DFT results

compound, space group, system, functional, remark, result
Sc2Mg3Ti2B12N, R3m, -, linear response in r²SCAN, -, electron-phonon coupling λ 0.42
ZrAuAl, "F4̄3m, cubic", -, HSE06, -, theoretical band gap 0.9 eV
KNa₂P₉, "P1, triclinic", element: P, "r²SCAN, harmonic", -, "lowest optical phonon at Γ (negative if imaginary) by r2SCAN 29 cm⁻¹; highest phonon at Γ without the LO shift by r2SCAN 474 cm⁻¹; lowest phonon among the waves that double the cell (negative if imaginary) by r2SCAN 11 cm⁻¹; most imaginary phonon (negative, or 0 if there is none) by r2SCAN 0 cm⁻¹; top of the phonon spectrum by r2SCAN 475 cm⁻¹; mean phonon frequency by r2SCAN 236 cm⁻¹"
Th₅Sn₃B, "P6₃/mcm, hexagonal", -, "phonons alone in PBEsol, at 300 K", -, mean free path of electrons at 300 K 2.5 nm
AgAsS, "Pnma, orthorhombic", -, r²SCAN, -, shear modulus 13 GPa; Young's modulus 36 GPa
NaLiCa₄Sb₂O₂, "I4/mmm, tetragonal", -, r²SCAN+rVV10, -, net moment 0.0 μB/atom
SnGeSiO6, P312, -, r²SCAN, -, density 6.06 g/cm³; energy above competing phases 63 meV/atom; cohesive energy 5.38 eV/atom
Pb₃Ga₄Al₆HfO₂₀, "C2/m, monoclinic", -, HSE06, -, theoretical band gap 4.4 eV
ordered Ge₀.₅Si₀.₅, "P2₁, monoclinic", -, HSE06, -, net moment 0.0 μB/atom
CsAsOF₂, "P2₁2₁2₁, orthorhombic", temperature: 300, Boltzmann equation in r²SCAN, -, "mean lattice thermal conductivity at 300 K by the Boltzmann equation in r2SCAN 0.81 W/(m K); lattice thermal conductivity in its worst direction at 300 K by the Boltzmann equation in r2SCAN 0.45 W/(m K); ratio of the best direction's lattice thermal conductivity to the worst's at 300 K by the Boltzmann equation in r2SCAN 2.39; mean width of the phonons, as a share of their frequency, in r2SCAN at 300 K 7.2 %; share of the lattice thermal conductivity that is tunnelling between modes in r2SCAN at 300 K 29 %"
Pb2La2O7, Fd-3m, -, r²SCAN, -, energy of formation -2.3 eV/atom
Nb₂O₃, "C2/c, monoclinic", -, r²SCAN, -, density 6.87 g/cm³; energy above competing phases 39 meV/atom; cohesive energy 6.82 eV/atom; states at Fermi level 0.22 per eV per atom
In₂SiTe, "I4̄2d, tetragonal", "temperature: 600, bands: hse06, carriers: holes, doping: 19", "AMSET without the carriers' screening of phonons (r²SCAN's bands fitted to HSE06's, with spin-orbit coupling)", -, Seebeck coefficient with 10¹⁹ holes per cm³ at 600 K by AMSET 355 μV/K; peak power factor with holes at 600 K by AMSET 24.6 μW/(cm K²); peak power factor with holes at 600 K by AMSET along the best axis 25.1 μW/(cm K²); ratio of the best axis's peak power factor with holes at 600 K by AMSET to the worst axis's at that doping 1.1; peak figure of merit with holes at 600 K for an assumed lattice 0.82
Ba₇Ca₂Mn₅O₂₀, "C2, monoclinic", -, r²SCAN+U, -, volume 15 Å³/atom
Y₃Sb₂Te₃, "I4/mmm, tetragonal", no spin, r²SCAN+rVV10, -, energy of formation -1.4 eV/atom
SiP₆SeCl₂, "P2₁/c, monoclinic", -, r²SCAN+rVV10, -, density 2.55 g/cm³; energy above competing phases 23 meV/atom; cohesive energy 3.57 eV/atom
HgZn₂, "Cmcm, orthorhombic", -, r²SCAN+rVV10, -, bulk modulus 68 GPa
Ni₅O₈, "R3̄m, rhombohedral", "gap: HSE06, wavelength: 329, period: 90, width: 27, height: 135", "Meep, on r²SCAN+U with the gap of HSE06", -, wire-grid extinction ratio at 329 nm 32.8 dB; wire-grid transmittance at 329 nm 64 %
Ca₇Pb₆La₂Ge₆Si₃O₃₄, "P6̄, hexagonal", -, r²SCAN, -, energy of formation -2.5 eV/atom
Mg₂Hf₃O₈, "P4₃32, cubic", -, r²SCAN0, -, static permittivity 10
LaPrGd2Cu2TiO10, P21, -, r²SCAN+U, -, volume 13 Å³/atom
CsTl3Sn4S6, P-1, -, DD-r²SCANH with spin-orbit coupling, -, theoretical band gap 1.8 eV
AgGe2P3, Cmc21, -, HSE06+D3, -, energy of formation 0.0 eV/atom
(001)-oriented ordered Ge₀.₀₆₂₅Si₀.₉₃₇₅C surface, "P4̄2m, tetragonal", -, r²SCAN, may be polar, surface energy 3.4 J/m2
(0001)-oriented Hf₅Ge₃N surface, "P6₃/mcm, hexagonal", -, r²SCAN, -, surface energy 2.1 J/m2
Li₄CuHgGe₂, "P4̄m2, tetragonal", -, "r²SCAN+rVV10, from the optical spectrum", -, plasma energy of the free electrons 5.40 eV
Ti₂Nb, "P6/mmm, hexagonal", -, r²SCAN, -, density 5.87 g/cm³; energy above competing phases 76 meV/atom; cohesive energy 5.19 eV/atom; states at Fermi level 0.77 per eV per atom
Cs₃Al₃OSe₄S, "P1̄, triclinic", -, r²SCAN, -, density 3.57 g/cm³; cohesive energy 4.02 eV/atom
AlSe, "P6₃/mmc, hexagonal", -, HSE06+D3, -, theoretical band gap 1.6 eV
Sc2Au3Al5, Cmc21, -, "phonons alone in r²SCAN, at 300 K", -, mean free path of electrons at 300 K in r2SCAN 9.8 nm
NaBO₂, "P6₃/m, hexagonal", -, r²SCAN, -, bulk modulus 42 GPa
(201)-oriented ordered Hf₀.₃Ti₀.₇O₂ surface, "P2₁/c, monoclinic", -, r²SCAN, -, surface energy 1.1 J/m2